Relaxed structures from a DFT study of the gas-phase protolysis W(NH2)2Cl4 + NH3 → W(NH2)3Cl3 + HCl

They can include metastable forms and fragments. Learned potentials proposed many of the starting structures.

A free molecule (4 Cl, 4 H, 2 N and 1 W atoms, singlet), relaxed in ωB97X-D3(BJ):
11
pbc="F F F"
W 0.001 0 0.001
Cl 1.581 -1.671 -0.184
Cl -1.878 1.22 0.55
Cl -0.92 -0.589 -2.03
Cl 1.22 1.035 1.663
N -0.888 -1.344 1.106
H -0.515 -2.268 1.287
H -1.779 -1.204 1.566
N 0.887 1.345 -1.105
H 1.54 2.033 -0.749
H 0.75 1.442 -2.104

A free molecule (3 Cl, 6 H, 3 N and 1 W atoms, singlet), relaxed in ωB97X-D3(BJ):
13
pbc="F F F"
W 0.036 -0.343 0.495
Cl -1.449 -0.304 2.317
Cl -0.026 -2.693 0.562
Cl 1.823 -0.404 2.021
N 0.58 1.51 0.382
H 0.062 2.217 -0.121
H 1.431 1.861 0.798
N -1.594 0.075 -0.46
H -1.663 0.105 -1.468
H -2.458 0.32 0.005
N 0.925 -0.71 -1.184
H 0.968 -1.632 -1.594
H 1.365 -0.001 -1.752

The reactants' complex (4 Cl, 7 H, 3 N and 1 W atoms, singlet), relaxed in ωB97X-D3(BJ):
15
pbc="F F F"
W 0.007 0.051 0.11
Cl -1.421 -1.7 0.665
Cl 1.631 -1.745 -0.327
Cl -1.922 1.16 -0.948
Cl 1.271 1.47 -1.229
N -0.753 1.246 1.431
H -1.591 1.774 1.237
H -0.487 1.279 2.404
N 1.285 0.083 1.564
H 1.336 0.798 2.275
H 2.085 -0.532 1.569
N -0.328 -0.862 -1.964
H -1.017 -0.323 -2.48
H 0.556 -0.88 -2.461
H -0.652 -1.818 -1.847

An intermediate (4 Cl, 7 H, 3 N and 1 W atoms, singlet), relaxed in ωB97X-D3(BJ):
15
pbc="F F F"
W 0.479 -0.724 0.611
Cl 2.358 -1.355 1.69
Cl -0.79 -1.265 2.507
Cl -0.275 2.385 -1.627
Cl -0.222 -2.762 -0.318
N 1.048 -0.442 -1.192
H 1.131 0.511 -1.566
H 0.94 -1.129 -1.928
N 0.68 1.117 0.844
H 1.263 1.5 1.583
H 0.341 1.829 0.128
N -1.509 -0.011 -0.095
H -1.352 0.807 -0.725
H -2.086 0.277 0.689
H -2.005 -0.737 -0.603
